First-principles data

orthorhombic NiLaO3 (space group Imma) was studied in r2SCAN+U, where its net spin moment equals 0.2 μ_B/atom. Cr2Ni9Sn (space group P4/mmm) was studied in DFT-r2SCAN, where its net spin moment equals 0.4 μ_B/atom. hexagonal Al3Ti5Hf (space group P63/mcm) was studied in DFT-r2SCAN, where its net spin moment equals 0.0 μ_B/atom. cubic Pu3CdRb4O12 (space group Im-3m) was studied in DFT-r2SCAN, where its net spin moment equals 0.3 μ_B/atom. Within DFT-r2SCAN, tetragonal Al3RhTi12 (space group P4/mmm) is found to have a net spin moment of 0.0 μ_B/atom. Within r2SCAN+U+rVV10, trigonal Mn2TlRb3Cl9 (space group P-3m1) is found to have a net spin moment of 0.0 μ_B/atom. orthorhombic Pu2K3O7 (space group Cmc21) was studied in r2SCAN+U, where its net spin moment equals 0.1 μ_B/atom. Within DFT-r2SCAN, monoclinic MnCu2Na2S4 (space group C2/m) is found to have a net spin moment of 0.0 μ_B/atom.